At the r²SCAN+rVV10 level, PrBr3 [P63/m] shows a bulk over shear modulus of 1.98, a longitudinal sound speed of 3.36 km/s, a transverse sound speed of 1.85 km/s, a mean sound speed of 2.06 km/s, a Debye temperature of 197 K and a minimum lattice thermal conductivity of 0.40 W/(m K).

At the r2SCAN meta-GGA level, Ag₃CaLa [Cmcm] (remark: metallic, and in good metals electrons carry most of the heat) shows a bulk over shear modulus of 3.26, a longitudinal sound speed of 3.25 km/s, a transverse sound speed of 1.51 km/s, a mean sound speed of 1.70 km/s, a Debye temperature of 172 K and a minimum lattice thermal conductivity of 0.40 W/(m K).

At the r2SCAN meta-GGA level, Cu₂PdPt₉ [P4/mmm] (remark: metallic, and in good metals electrons carry most of the heat) shows a bulk over shear modulus of 3.14, a longitudinal sound speed of 4.34 km/s, a transverse sound speed of 2.05 km/s, a mean sound speed of 2.31 km/s, a Debye temperature of 281 K and a minimum lattice thermal conductivity of 0.78 W/(m K).

At the r²SCAN+rVV10 level, F₆GaGeIn [P3m1] shows a bulk over shear modulus of 1.50, a longitudinal sound speed of 2.97 km/s, a transverse sound speed of 1.76 km/s, a mean sound speed of 1.95 km/s, a Debye temperature of 229 K and a minimum lattice thermal conductivity of 0.56 W/(m K).